First-principles data

With DFT (r2SCAN), we obtain for zircon-type HoVO$_4$ (remark: 4f moments left out) a magnetic moment per atom of 0.00 Bohr magnetons per atom.
Calculations on orthorhombic Fe3B (Pnma) with DFT (r2SCAN) yield a magnetic moment per atom of 1.79 Bohr magnetons per atom.
With DFT (r2SCAN), we obtain for Ta$_4$Nb$_4$Mo (I4/mmm) a magnetic moment per atom of 0.00 Bohr magnetons per atom.
With DFT (r2SCAN), we obtain for Y$_3$Cu$_4$Ge$_4$ (Immm) a magnetic moment per atom of 0.00 Bohr magnetons per atom.